Simulation summary

Calculations on IrAsTe in Pmn21 (+1% biaxial strain in the (100) plane) with GGA-PBEsol yield a lowest optical-branch frequency at the BZ center (negative for an imaginary mode) of 94.70 1/cm.
Calculations on AlPtY2 in Amm2 with HSE yield a formation energy from the elements of -0.9 eV atom⁻¹.
Calculations on Mo2V3 in I4/mmm (on the lattice of Ti3Mo2) with PBEsol+DMFT yield a largest screened d-shell local moment in the paramagnetic phase of 0.329 Bohr magnetons, a maximum equal-time d-shell moment of 1.942 Bohr magnetons and a mass enhancement factor of 1.286.
With r²SCAN, we obtain for In4N2PAs in I-4 (+3% biaxial strain in the (001) plane) a lowest optical-branch frequency at the BZ center (negative for an imaginary mode) of 75.63 1/cm.